Simulation summary

DFT (LDA) run on tetragonal BrFeO₃Sr₂ (P4/nmm), isolated sheet, 1 ML finished: electron work function = 5.3 eV
optB88-vdW run on monoclinic MoNTa(010) (Cm), 5.9 Å thick film (remark: doubtful: the cells may differ in a second way, such as a distortion that only some of them made, so their differences needn't come from the stated change) finished: electron work function = 3.5 eV
DFT (LDA) run on AsMnS₄, isolated sheet finished: electron work function = 5.7 eV
DFT-r2SCAN run on Al₂In₃Ti₃, (101̄0) thin film, ca. 13 Å thick, in the ordered crystal's own setting finished: electron work function = 3.9 eV
DFT-PBEsol run on CaPt₂Y, (110) thin film, approximately 10 Å thick, indexed in the ordered unit cell, with Ba on the outermost Ca sites finished: electron work function = 2.7 eV
PBEsol+SOC run on trigonal BaMnO₆Pt(112̄0) (P312), 7.7 Å thick film (remark: doubtful) finished: electron work function = 5.6 eV
DFT-PBEsol run on zirconium tritelluride, neutral V_Zr in a sheet, supercell size: 32 atoms (remark: doubtful) finished: electron work function = 4.9 eV
DFT-PBEsol run on cubic Al₂FeMn(110) (Fm3̄m), 8.2 Å thick film finished: electron work function = 4.6 eV
DFT-HSE06 run on Pt3Ni (I4/mmm), (100) surface, 7.7 Å film (remark: doubtful) finished: electron work function = 5.2 eV
DFT-PBEsol run on TaNb6 (I4/mmm), (100) surface, 6.5 Å film (remark: doubtful: the cells may differ in a second way, such as a distortion that only some of them made, so their differences needn't come from the stated change) finished: electron work function = 3.8 eV
DFT-r2SCAN run on tetragonal AgCu₃(110) (P4/mmm), 3.8 Å thick film finished: electron work function = 4.6 eV
DFT-HSE06 run on Ir₄Sn₆Zr, (001) thin film, ca. 10 Å thick, in the ordered crystal's own setting (remark: doubtful: this k-mesh is coarse for a metal) finished: electron work function = 4.7 eV
DFT (LDA) run on hexagonal Au₃Pt(112̄0) (P6̄m2), 8.4 Å thick film finished: electron work function = 5.3 eV
optPBE-vdW run on Se₁₀SnZr₄, neutral V_Se (site 1 of 5) in a sheet, supercell size: 30 atoms (remark: doubtful) finished: electron work function = 5.3 eV
WC run on orthorhombic La₂Sb(001) (Pnma), 21.0 Å thick film finished: electron work function = 2.2 eV
DFT-r2SCAN run on hexagonal CuMg₅(101̄0) (P6̄2m), 13.8 Å thick film finished: electron work function = 3.4 eV
TASK run on tetragonal Co₃Ti(100) (I4/mmm), 5.3 Å thick film (remark: doubtful) finished: electron work function = 3.9 eV
DFT-r2SCAN run on PtSe₄Te, Li_Pt in a sheet, dopant: Li, 12.5% finished: electron work function = 5.4 eV
r²SCAN+D3(BJ)-ATM run on orthorhombic CuPdSc(100) (Cmcm), 6.4 Å thick film finished: electron work function = 4.1 eV
HSE12 run on monoclinic Nb₂Te₃(100) (C2/m), 18.6 Å thick film finished: electron work function = 4.8 eV
DFT (LDA) run on cubic MoNb(110) (Pm3̄m), 6.8 Å thick film finished: electron work function = 4.8 eV
DFT-PBEsol run on tetragonal Sc₅Se₄Si(100) (I4/m), 12.8 Å thick film finished: electron work function = 3.2 eV
DFT-r2SCAN run on tetragonal AsTe₃Y₄(100) (I4/mmm), 9.0 Å thick film finished: electron work function = 2.8 eV
DFT-r2SCAN run on rhombohedral As₈IrPd₃(0001) (R3̄), 3.5 Å thick film (remark: doubtful: the cells may differ in a second way, such as a distortion that only some of them made, so their differences needn't come from the stated change) finished: electron work function = 4.9 eV